## B1 SiC
r²SCAN results
remark: doubtful: it includes the strain energy of another functional's geometry
E − E(P3m1): 834.3 meV atom⁻¹